Calculated properties

compound  symmetry  theory  mean density of states in a window of roughly ±0.4 eV centred on EF [states/eV per atom]
Pt4GeSi3  Pm  DFT (PBEsol)  0.248
Ni2GeSi  P2_1/m  SCAN  0.294